First-principles data

AlN in the flat-layer P6_3/mmc-type hexagonal structure (planarity imposed), 25% of cation sites occupied by Sc, on a wurtzite-phase (0001) template at +3% epitaxial strain, single quasirandom Al36Sc12N48 supercell by DFT (PBEsol) (remark: not checked against measurements) => ΔE vs. wurtzite film 68.4 meV per formula unit
Al0.75Sc0.25N in the flat-layer P6_3/mmc-type hexagonal structure (planarity imposed), 8.33% of cation sites occupied by Ga, on a wurtzite-phase (0001) template at +1% epitaxial strain, single quasirandom Al32Sc12Ga4N48 supercell by DFT-LDA (remark: not checked against measurements) => ΔE vs. wurtzite film 200.1 meV per formula unit